Simulation summary

Q: What does BEEF-vdW give for tetragonal Hf₂SnBi₃ in P4̄m2?
A: The volume is 26.7 Å³ per atom.

Task: estimate the PET-MAD-S 1.6 (machine-learned potential) result for cubic Pt₂CuZn in Fm3̄m.
Answer: volume 13.8 Å³ per atom